{"formula": "TiN", "sg": "Fm-3m", "case": "S trapped at a vacancy of N", "xc": "r²SCAN+rVV10 on rescaled r²SCAN geometries", "remark": "not checked against measurements; the small cell strains the interstitial, raising its energy", "base-10 logarithm of the number of vacancies per host atom needed to bind half of the sulfur atoms at 100 °C": -96.0, "base-10 logarithm of the number of vacancies per host atom needed to bind half of the sulfur atoms at 400 °C": -52.9, "base-10 logarithm of the number of vacancies per host atom needed to bind half of the sulfur atoms at 800 °C": -32.9}
{"formula": "titanium aluminide", "sg": "P4/mmm", "case": "sulfur trapped by the aluminum vacancy", "xc": "r2SCAN", "remark": "not checked against measurements; run without spin, though r2SCAN would give the crystal moments", "base-10 logarithm of the number of vacancies per host atom needed to bind half of the sulfur atoms at 100 °C": -45.5, "base-10 logarithm of the number of vacancies per host atom needed to bind half of the sulfur atoms at 400 °C": -26.0, "base-10 logarithm of the number of vacancies per host atom needed to bind half of the sulfur atoms at 800 °C": -17.0}
{"formula": "tungsten", "sg": "Im-3m", "case": "S–vacancy complex", "xc": "r²SCAN+rVV10 on rescaled r²SCAN geometries", "remark": "not checked against measurements", "base-10 logarithm of the number of vacancies per host atom needed to bind half of the sulfur atoms at 100 °C": -99.2, "base-10 logarithm of the number of vacancies per host atom needed to bind half of the sulfur atoms at 400 °C": -55.5, "base-10 logarithm of the number of vacancies per host atom needed to bind half of the sulfur atoms at 800 °C": -35.3}
{"formula": "AlIr", "sg": "Pm-3m", "case": "sulfur trapped by the aluminum vacancy", "xc": "PBEsol on rescaled r²SCAN geometries", "remark": "not checked against measurements; the real crystal is probably full of vacancies, unlike this ideal one; the small cell strains the interstitial, raising its energy", "base-10 logarithm of the number of vacancies per host atom needed to bind half of the sulfur atoms at 100 °C": -49.5, "base-10 logarithm of the number of vacancies per host atom needed to bind half of the sulfur atoms at 400 °C": -28.0, "base-10 logarithm of the number of vacancies per host atom needed to bind half of the sulfur atoms at 800 °C": -18.0}
{"formula": "iridium", "sg": "Fm-3m", "case": "S–vacancy complex", "xc": "r2SCAN", "remark": "not checked against measurements; the small cell strains the interstitial, raising its energy", "base-10 logarithm of the number of vacancies per host atom needed to bind half of the sulfur atoms at 100 °C": -58.4, "base-10 logarithm of the number of vacancies per host atom needed to bind half of the sulfur atoms at 400 °C": -33.1, "base-10 logarithm of the number of vacancies per host atom needed to bind half of the sulfur atoms at 800 °C": -21.4}
{"formula": "nickel monosilicide", "sg": "Pnma", "case": "sulfur trapped by the nickel vacancy", "xc": "PBEsol on rescaled r²SCAN geometries", "remark": "not checked against measurements", "base-10 logarithm of the number of vacancies per host atom needed to bind half of the sulfur atoms at 100 °C": -27.5, "base-10 logarithm of the number of vacancies per host atom needed to bind half of the sulfur atoms at 400 °C": -15.4, "base-10 logarithm of the number of vacancies per host atom needed to bind half of the sulfur atoms at 800 °C": -9.8}
{"formula": "molybdenum", "sg": "Im-3m", "case": "S–vacancy complex", "xc": "PBEsol on rescaled r²SCAN geometries", "remark": "not checked against measurements", "base-10 logarithm of the number of vacancies per host atom needed to bind half of the sulfur atoms at 100 °C": -80.6, "base-10 logarithm of the number of vacancies per host atom needed to bind half of the sulfur atoms at 400 °C": -45.4, "base-10 logarithm of the number of vacancies per host atom needed to bind half of the sulfur atoms at 800 °C": -29.1}
{"formula": "Pd", "sg": "Fm-3m", "case": "S trapped at a vacancy", "xc": "r2SCAN", "remark": "not checked against measurements; run without spin, though r2SCAN would give the crystal moments", "base-10 logarithm of the number of vacancies per host atom needed to bind half of the sulfur atoms at 100 °C": -19.5, "base-10 logarithm of the number of vacancies per host atom needed to bind half of the sulfur atoms at 400 °C": -11.6, "base-10 logarithm of the number of vacancies per host atom needed to bind half of the sulfur atoms at 800 °C": -7.9}
{"formula": "copper", "sg": "Fm-3m", "case": "S–vacancy complex", "xc": "r²SCAN+rVV10 on rescaled r²SCAN geometries", "remark": "not checked against measurements", "base-10 logarithm of the number of vacancies per host atom needed to bind half of the sulfur atoms at 100 °C": -47.6, "base-10 logarithm of the number of vacancies per host atom needed to bind half of the sulfur atoms at 400 °C": -26.9, "base-10 logarithm of the number of vacancies per host atom needed to bind half of the sulfur atoms at 800 °C": -17.3}
{"formula": "CoAl", "sg": "Pm-3m", "case": "S trapped at a vacancy of Al", "xc": "RPBE on rescaled r²SCAN geometries", "remark": "not checked against measurements; run without spin, though r2SCAN would give the crystal moments; the small cell strains the interstitial, raising its energy", "base-10 logarithm of the number of vacancies per host atom needed to bind half of the sulfur atoms at 100 °C": -67.4, "base-10 logarithm of the number of vacancies per host atom needed to bind half of the sulfur atoms at 400 °C": -37.5, "base-10 logarithm of the number of vacancies per host atom needed to bind half of the sulfur atoms at 800 °C": -23.6}